First-principles data

crystal	space group	theory	result
SrPa$_{2}$PuO$_{8}$	I$\bar{4}$m2	DFT (r2SCAN)	valence-band effective DOS at 300 K 1.1e+20 per cm³; spacing between the uppermost valence band and the next one of like spin 0.32 eV; absolute energy difference between the majority- and minority-spin VBMs 1.06 eV
RbIn$_{2}$TiBr$_{6}$	P$\bar{1}$	r²SCAN+U+rVV10	valence-band effective DOS at 300 K 3.9e+19 per cm³; spacing between the uppermost valence band and the next one of like spin 0.65 eV; absolute energy difference between the majority- and minority-spin VBMs 0.60 eV
RbGdF$_{4}$	P4/mmm	DFT (r2SCAN)	valence-band effective DOS at 300 K 1.4e+20 per cm³; spacing between the uppermost valence band and the next one of like spin 0.24 eV; absolute energy difference between the majority- and minority-spin VBMs 0.25 eV
C$_{3}$H$_{15}$Cl$_{3}$MnNO$_{3}$P	P2$_{1}$	r²SCAN+rVV10	valence-band effective DOS at 300 K 6.1e+20 per cm³; spacing between the uppermost valence band and the next one of like spin 0.00 eV; absolute energy difference between the majority- and minority-spin VBMs 1.91 eV
NaGdCu$_{2}$F$_{8}$	I422	DFT (r2SCAN)	valence-band effective DOS at 300 K 7.2e+20 per cm³; spacing between the uppermost valence band and the next one of like spin 0.00 eV; absolute energy difference between the majority- and minority-spin VBMs 0.19 eV
Ca$_{3}$Mn$_{2}$Si$_{4}$O$_{14}$	C2/c	r²SCAN+U	valence-band effective DOS at 300 K 8.6e+20 per cm³; spacing between the uppermost valence band and the next one of like spin 0.00 eV; absolute energy difference between the majority- and minority-spin VBMs 0.67 eV
Gd$_{3}$YFe$_{4}$O$_{12}$	Pm	r²SCAN+U	valence-band effective DOS at 300 K 1.1e+20 per cm³; spacing between the uppermost valence band and the next one of like spin 0.00 eV; absolute energy difference between the majority- and minority-spin VBMs 0.00 eV
Ca$_{3}$Fe$_{2}$Si$_{4}$O$_{14}$	C2/c	r²SCAN+U	valence-band effective DOS at 300 K 1.4e+20 per cm³; spacing between the uppermost valence band and the next one of like spin 0.31 eV; absolute energy difference between the majority- and minority-spin VBMs 0.24 eV
LaAl$_{3}$AmO$_{7}$	P2$_{1}$	DFT (r2SCAN)	valence-band effective DOS at 300 K 1.8e+21 per cm³; spacing between the uppermost valence band and the next one of like spin 0.00 eV
CaNiSiO$_{4}$·H$_{2}$O	Cc	r²SCAN+U	valence-band effective DOS at 300 K 5.3e+20 per cm³; spacing between the uppermost valence band and the next one of like spin 0.06 eV; absolute energy difference between the majority- and minority-spin VBMs 0.02 eV
Cs$_{2}$KMo$_{3}$F$_{12}$	R$\bar{3}$m	r²SCAN+U	valence-band effective DOS at 300 K 4.3e+20 per cm³; spacing between the uppermost valence band and the next one of like spin 0.23 eV; absolute energy difference between the majority- and minority-spin VBMs 0.30 eV
MnSc$_{2}$PuO$_{8}$	Cmmm	DFT (r2SCAN)	valence-band effective DOS at 300 K 4.5e+20 per cm³; spacing between the uppermost valence band and the next one of like spin 0.12 eV; absolute energy difference between the majority- and minority-spin VBMs 0.38 eV
Rb$_{2}$VO(P$_{2}$O$_{7}$)	Pnma	r²SCAN+U	valence-band effective DOS at 300 K 5.6e+20 per cm³; spacing between the uppermost valence band and the next one of like spin 0.00 eV; absolute energy difference between the majority- and minority-spin VBMs 1.49 eV
Cs$_{2}$NpBr$_{4}$F$_{2}$	C2/m	r²SCAN+rVV10	valence-band effective DOS at 300 K 5e+20 per cm³; spacing between the uppermost valence band and the next one of like spin 0.00 eV; absolute energy difference between the majority- and minority-spin VBMs 0.72 eV
Li$_{2}$FeV(P$_{2}$O$_{7}$)$_{2}$	P1	r²SCAN+U	valence-band effective DOS at 300 K 4.5e+20 per cm³; spacing between the uppermost valence band and the next one of like spin 0.17 eV; absolute energy difference between the majority- and minority-spin VBMs 1.61 eV
Tl$_{2}$La$_{2}$PaS$_{6}$	C2/m	r²SCAN+rVV10	valence-band effective DOS at 300 K 7.1e+20 per cm³; spacing between the uppermost valence band and the next one of like spin 1.75 eV; absolute energy difference between the majority- and minority-spin VBMs 1.70 eV
TlPaVO5	C2/c	DFT (r2SCAN)	valence-band effective DOS at 300 K 8.4e+19 per cm³; spacing between the uppermost valence band and the next one of like spin 0.10 eV; absolute energy difference between the majority- and minority-spin VBMs 2.56 eV
C$_{2}$H$_{6}$KO$_{10}$P$_{2}$V$_{2}$	P$\bar{1}$	r²SCAN+U+rVV10	valence-band effective DOS at 300 K 9.2e+20 per cm³; spacing between the uppermost valence band and the next one of like spin 0.15 eV; absolute energy difference between the majority- and minority-spin VBMs 1.58 eV
AgInCr$_{4}$Se$_{8}$	F$\bar{4}$3m	DFT (r2SCAN)	valence-band effective DOS at 300 K 2.4e+20 per cm³; spacing between the uppermost valence band and the next one of like spin 0.00 eV; absolute energy difference between the majority- and minority-spin VBMs 0.03 eV
Ca$_{4}$Mg$_{4}$O(PO$_{4}$)$_{4}$F$_{3}$	C2	DFT (r2SCAN)	valence-band effective DOS at 300 K 1.2e+21 per cm³; spacing between the uppermost valence band and the next one of like spin 0.00 eV; absolute energy difference between the majority- and minority-spin VBMs 0.02 eV
MgInNpCl$_{6}$	P$\bar{3}$1c	r²SCAN+rVV10	valence-band effective DOS at 300 K 1.5e+21 per cm³; spacing between the uppermost valence band and the next one of like spin 0.00 eV; absolute energy difference between the majority- and minority-spin VBMs 0.91 eV
NiSb$_{3}$(PO$_{4}$)$_{6}$	R3	r²SCAN+U	valence-band effective DOS at 300 K 1.9e+21 per cm³; spacing between the uppermost valence band and the next one of like spin 0.00 eV; absolute energy difference between the majority- and minority-spin VBMs 0.01 eV
LaCrF$_{6}$	R$\bar{3}$m	r²SCAN+U	valence-band effective DOS at 300 K 2.1e+21 per cm³; spacing between the uppermost valence band and the next one of like spin 0.00 eV; absolute energy difference between the majority- and minority-spin VBMs 1.67 eV
K$_{4}$VP$_{2}$S$_{9}$	Pna2$_{1}$	r²SCAN+rVV10	valence-band effective DOS at 300 K 4.4e+19 per cm³; spacing between the uppermost valence band and the next one of like spin 0.00 eV; absolute energy difference between the majority- and minority-spin VBMs 0.00 eV
LaAl$_{4}$Cm$_{3}$O$_{12}$	R32	DFT (r2SCAN)	valence-band effective DOS at 300 K 1.9e+20 per cm³; spacing between the uppermost valence band and the next one of like spin 0.00 eV; absolute energy difference between the majority- and minority-spin VBMs 0.03 eV
NiTaO4	P2/c	r²SCAN+U	valence-band effective DOS at 300 K 1.1e+20 per cm³; spacing between the uppermost valence band and the next one of like spin 0.21 eV; absolute energy difference between the majority- and minority-spin VBMs 0.24 eV
Na$_{2}$PuS$_{3}$	C2/m	DFT (r2SCAN)	valence-band effective DOS at 300 K 4.2e+19 per cm³; spacing between the uppermost valence band and the next one of like spin 0.08 eV; absolute energy difference between the majority- and minority-spin VBMs 0.85 eV
RbTl$_{2}$CrBr$_{6}$	R$\bar{3}$	r²SCAN+U+rVV10	valence-band effective DOS at 300 K 2.3e+19 per cm³; spacing between the uppermost valence band and the next one of like spin 0.31 eV; absolute energy difference between the majority- and minority-spin VBMs 0.20 eV
MgV$_{5}$O$_{12}$	P1	r²SCAN+U	valence-band effective DOS at 300 K 3.8e+20 per cm³; spacing between the uppermost valence band and the next one of like spin 0.06 eV; absolute energy difference between the majority- and minority-spin VBMs 1.69 eV
TlCrGe$_{2}$Br$_{8}$	P$\bar{3}$	r²SCAN+U+rVV10	valence-band effective DOS at 300 K 2.8e+20 per cm³; spacing between the uppermost valence band and the next one of like spin 0.20 eV; absolute energy difference between the majority- and minority-spin VBMs 0.08 eV
K2TlTiBr6	P-1	r²SCAN+U+rVV10	valence-band effective DOS at 300 K 1.3e+20 per cm³; spacing between the uppermost valence band and the next one of like spin 0.57 eV; absolute energy difference between the majority- and minority-spin VBMs 0.68 eV
K$_{3}$MnF$_{6}$	P2$_{1}$/c	r²SCAN+U	valence-band effective DOS at 300 K 1.1e+21 per cm³; spacing between the uppermost valence band and the next one of like spin 0.00 eV; absolute energy difference between the majority- and minority-spin VBMs 2.27 eV